Simulation summary

Formula & Space group & Case & Functional & Remark & Highest long-lived on-site d-electron moment in the paramagnetic (PM) phase [μ_B] & Largest instantaneous d-shell magnetic moment [μ_B] \\
\hline
MnNi₄Au intermetallic & P-1 & - & PBEsol+DMFT & not the ground state & 3.518 & 3.680 \\
BaLaMn2S5 & P4/mmm & +1.5% biaxial strain in the (001) plane, other dimensions held & PBEsol+DMFT & - & 3.926 & 4.044 \\